Within hybrid DFT (HSE06), a B interstitial defect in alpha-silicon nitride [P31c] (remark: the guest may have taken a host atom's site) is found to have a nearest-neighbour B–N distance, charge state +1 of 1.49 angstrom.